Calculated properties

Crystal & Space group & Method & Result \\
\hline
Rb$_{2}$AgMg$_{2}$F$_{7}$ & I4/mmm, tetragonal & r2SCAN & hole mass (in the ab plane) 2.8 m_e \\
CsScGe2Br8 & P-3 & r²SCAN+rVV10 & hole mass (in the ab plane) 1.3 m_e; hole mass (along c) 4.5 m_e \\
KMgNpTe3 & P21/m & r²SCAN+rVV10 & hole mass (along b) 1.8 m_e; hole mass (at 5° from a) 4.3 m_e; hole mass (at 5° from the normal to the ab plane) 29 m_e \\
Rb$_{2}$Ag$_{2}$NpTe$_{4}$ & C2/m, monoclinic & r²SCAN+rVV10 & hole mass (along b) 0.36 m_e; hole mass (at 2° from a) 4.7 m_e \\
CuMgO2 & I4_1/amd & r2SCAN & hole mass (in the ab plane) 4.6 m_e; hole mass (along c) 3.5 m_e \\
C$_{12}$H$_{20}$AuF$_{6}$N$_{4}$Sb & P$\bar{1}$, triclinic & r²SCAN+rVV10 & hole mass (at 17° from the normal to the ac plane) 1.7 m_e; hole mass (at 17° from a) 8.7 m_e \\
SrPb$_{2}$O$_{2}$Cl$_{2}$ & C2/m, monoclinic & r²SCAN+rVV10 & hole mass (at 11° from the normal to the ab plane) 1.4 m_e; hole mass (along b) 8.3 m_e; hole mass (at 11° from a) 8.7 m_e \\
SrCaPb2Cl8 & P2/m & r²SCAN+rVV10 & hole mass (at 18° from the normal to the ab plane) 0.91 m_e; hole mass (at 18° from a) 2.4 m_e; hole mass (along b) 4.4 m_e \\
RaPa$_{2}$S$_{6}$ & P$\bar{3}$1m, trigonal & r²SCAN+rVV10 & hole mass (in the ab plane) 0.72 m_e; hole mass (along c) 1.1 m_e \\
Mn$_{7}$(HPO$_{4}$)$_{4}$(PO$_{4}$)$_{2}$ & P$\bar{1}$, triclinic & r²SCAN+U & hole mass (along a) 1.7 m_e \\
Mn3In2F8 & C2/m & r²SCAN+U+rVV10 & hole mass (at 19° from a) 2.4 m_e; hole mass (at 19° from the normal to the ab plane) 4.8 m_e; hole mass (along b) 6.9 m_e \\
BaNiB$_{2}$O$_{5}$ & P1, triclinic & r²SCAN+U & hole mass (at 4° from [1−1−1]) 4.0 m_e; hole mass (at 5° from [01−1]) 6.9 m_e; hole mass (at 28° from the normal to the bc plane) 18 m_e \\